compound, symmetry, measured, theory, energy of formation [eV per atom]
EuIrZn₂, "Cmcm, No. 63", -, r2SCAN meta-GGA, -0.4
Hg₂TeAt₂, "P3, No. 143", -, r2SCAN+rVV10, -0.1
3R-MoSe₂, -, "MoSe2 (P63/mmc): formation enthalpy -234.4 kJ/mol (298 K, fluorine combustion calorimetry)", r2SCAN+D4, -0.8
LiAu2As, C2, -, r2SCAN meta-GGA, -0.3